Calculated properties

[r2SCAN] beta-Li2BeSiO4 (remark: doubtful: it includes the strain energy of another functional's geometry): energy of formation = -2.87 eV per atom
[SevenNet-0 (machine-learned potential)] Pb1 Sr1 Te2 (R-3m): energy of formation = -1.08 eV per atom
[r2SCAN] In3P2As (Cc) (remark: doubtful: it includes the strain energy of another functional's geometry): energy of formation = -0.37 eV per atom
[PBE+D3(BJ)] Ba1 Bi1 F1 S2 (P4/nmm): energy of formation = -1.89 eV per atom
[r2SCAN] Al1 Ga2 Sb3 (P3m1): energy of formation = -0.24 eV per atom
[r2SCAN] Co1 La2 O6 Ru1 (Fm-3m) (remark: doubtful): energy of formation = -2.42 eV per atom
[LDA] In2 N1 P1 (R3m): energy of formation = -0.03 eV per atom
[PBEsol] Bi1 P1 (R3m): energy of formation = 0.06 eV per atom
[LDA] As3 In4 P1 (I212121): energy of formation = -0.22 eV per atom
[LDA] HfNbN2 (P-6m2) (remark: doubtful: it includes the strain energy of another functional's geometry): energy of formation = -2.04 eV per atom
[MACE-MPA-0+D3(BJ) (machine-learned potential)] C1 O4 Sn1 (C2): energy of formation = -1.44 eV per atom
[PBE] La2Au2GePb (P3m1): energy of formation = -0.77 eV per atom